*CH3CH2I → *C2H5 + *I on PF3*-precovered Ir(111), 2.9 PF3* nm⁻² (supercell area of 1.03 nm²) was studied in harmonic transition-state theory on RPBE//rev-vdW-DF2, where its log10 of the rate constant of the forward reaction in s⁻¹ at 200 °C equals 2.2, its log10 of the rate constant of the forward reaction in s⁻¹ at 300 °C equals 4.0, its log10 of the rate constant of the forward reaction in s⁻¹ at 400 °C equals 5.3 and its 300 °C reverse rate constant per site at unit coverages, log10(k/s⁻¹) equals -2.5.